Computed values

Crystal & Symmetry & System & Theory & Remark & Result \\
\hline
hexagonal La2O3 & P-3m1 & Ni on La's site, net spin 1 μB at charge -2 and 0 μB at charge -3 & HISS & it has rearranged away from the named sites; a lower electronic state was found; such values missed their lab check & vertical excitation energy from the defect level to the CBM, initial charge state -3 1.86 eV \\
tetragonal SrTiO3 & I4/mcm & vanadium (V, which isn't a vacancy) on Ti's site, net spin 1 μB at charge 0 and 2 μB at charge -1 & hybrid DFT (HSE06) & depends on the cell's size; may include a distortion of the host itself; such energies were too low in their lab check & vertical excitation energy from the defect level to the CBM, initial charge state -1 1.88 eV; vertical PL energy, valence band hole captured by the defect at q = -1 1.47 eV \\
bixbyite diindium trioxide & - & Te substituting for O (Te$_\text{O}$), total spin moment of 0 μB in the +6 charge state and 1 μB in the +5 charge state, with a metastable structure in the +6 charge state & HISS & it has rearranged away from the named sites; a lower state was found; one charge is never the lowest (negative U); an unsure charge correction; such values missed their lab check & vertical excitation energy from the defect level to the CBM, initial charge state +5 3.44 eV \\
alpha-Al2O3 & R-3c & Hf on Al's site next to interstitial H, net spin 0 μB at charge 0 and 1 μB at charge -1 & DFT (r2SCAN) & such energies were too low in their lab check & vertical excitation energy from the defect level to the CBM, initial charge state -1 1.57 eV; vertical PL energy, valence band hole captured by the defect at q = -1 5.59 eV \\
HfZrO4 & Pc & La on Zr's site, net spin 2 μB at charge +1 and 1 μB at charge 0 & DD-r2SCAN & the same atoms are lower as another defect; the host also self-traps holes; such values missed their lab check & vertical valence-band-to-defect transition energy, initial charge +1 2.29 eV \\
cubic yttrium sesquioxide & Ia-3, cubic & Sb substituting for Y (Sb$_\text{Y}$), Y sublattice position coordinated by 6 O atoms, mean separation 2.28 Å, total spin magnetization 1 μB (charge state -3), 0 μB (charge state -4) & HISS & it has rearranged away from the named sites; one charge is never the lowest (negative U); the same atoms are lower as another defect; such values missed their lab check & vertical excitation energy from the defect level to the CBM, initial charge state -4 1.77 eV \\
anatase titanium(IV) oxide & - & Co substituting for Ti (Co$_\text{Ti}$), N↑ − N↓ equivalent to 2 μB at q = +1 and 1 μB at q = 0 & hybrid DFT (HSE06) & the same atoms are lower as another defect; the host also self-traps holes; such energies were too low in their lab check & vertical valence-band-to-defect transition energy, initial charge +1 1.99 eV \\
β-Ga2O3 & C2/m & Zn on Ga's site, on the Ga site with 4 O neighbours at a mean 1.84 Å, net spin 1 μB at charge 0 and 0 μB at charge -1, in a metastable form at charge -1 & DFT (r2SCAN) & the host also self-traps holes; such energies were too low in their lab check & vertical valence-band-to-defect transition energy, initial charge 0 0.94 eV \\
monoclinic zirconium(IV) oxide & - & Ni substituting for Zr (Ni$_\text{Zr}$), total spin moment of 2 μB in the +2 charge state and 1 μB in the +1 charge state, with a metastable structure in the +2 charge state & hybrid DFT (HSE06) & the same atoms are lower as another defect; the host also self-traps holes; such energies were too low in their lab check & vertical valence-band-to-defect transition energy, initial charge +2 1.51 eV \\
alpha-quartz silicon(IV) oxide & - & vacancy–Zr defect pair (V$_\text{Si}$–Zr$_\text{Si}$), total spin moment of 0 μB in the -2 charge state and 1 μB in the -3 charge state, with a metastable structure in the -2 charge state & hybrid DFT (HSE06) & it has rearranged away from the named sites; the same atoms are lower as another defect; a lower electronic state was found; one charge is never the lowest (negative U); an unsure charge correction; such energies were too low in their lab check & vertical excitation energy from the defect level to the CBM, initial charge state -3 5.63 eV; vertical PL energy, valence band hole captured by the defect at q = -3 2.19 eV \\
monoclinic hafnium(IV) oxide & - & Lu–Lu defect pair (Lu$_\text{Hf}$–Lu$_\text{Hf}$), total spin moment of 1 μB in the -1 charge state and 0 μB in the -2 charge state, with a metastable structure in the -1 charge state & DFT (r2SCAN) & one charge is never the lowest (negative U); the pair isn't bound at some charges; the host also self-traps holes; such energies were too low in their lab check & vertical valence-band-to-defect transition energy, initial charge -1 0.61 eV \\
beta-trisilicon tetranitride & P6$_{3}$/m, hexagonal & H–C defect pair (H$_\text{i}$–C$_\text{N}$), 3-coordinate N site, mean N–Si bond length 1.74 Å, spin-only moments 1 μB (charge -1) and 0 μB (charge -2), charge -1 in a higher-lying local minimum & DD-r2SCAN & one charge is never the lowest (negative U); the pair isn't bound at some charges; such values missed their lab check & vertical excitation energy from the defect level to the CBM, initial charge state -2 4.62 eV; vertical PL energy, valence band hole captured by the defect at q = -2 2.33 eV \\
4H-carborundum & - & Cl–As defect pair (Cl$_\text{C}$–As$_\text{Si}$), at h-C and h-Si lattice sites, total magnetization 0 μB for q = 0 and 1 μB for q = -1 & hybrid DFT (HSE06) & depends on the cell's size; such energies were too low in their lab check & vertical excitation energy from the defect level to the CBM, initial charge state -1 0.66 eV; vertical PL energy, valence band hole captured by the defect at q = -1 2.49 eV \\
2H-WSe2 & P63/mmc & Re on W's site, net spin 0 μB at charge +1 and 1 μB at charge 0 & DD-r2SCAN & such values missed their lab check & vertical excitation energy from the defect level to the CBM, initial charge state 0 0.63 eV; vertical PL energy, valence band hole captured by the defect at q = 0 0.81 eV \\
Si2N2O & Cmc21 & Ti on Si's site, net spin 1 μB at charge -1 and 2 μB at charge -2 & HISS & one charge is never the lowest (negative U); such values missed their lab check & vertical excitation energy from the defect level to the CBM, initial charge state -2 1.48 eV; vertical PL energy, valence band hole captured by the defect at q = -2 5.95 eV \\
ceria (ceric oxide) & - & vacancy on the O sublattice (V$_\text{O}$), N↑ − N↓ equivalent to 0 μB at q = +2 and 1 μB at q = +1 & hybrid DFT (HSE06) & such energies were too low in their lab check & vertical excitation energy from the defect level to the CBM, initial charge state +1 1.54 eV; vertical PL energy, valence band hole captured by the defect at q = +1 2.09 eV; vertical valence-band-to-defect transition energy, initial charge +2 3.60 eV \\